Calculated properties

When a (100)-oriented film of La₃PtTe₂ (roughly 9 angstroms thick, using the ordered phase's crystallographic axes, outermost tellurium atoms replaced by selenium) is calculated with r2SCAN, the calculated band gap is 0.0 eV.
When MgHg₂Se₃(100) surface (No. 44) (t_film = 4.3 Å) is calculated with r2SCAN, the calculated band gap is 2.0 eV.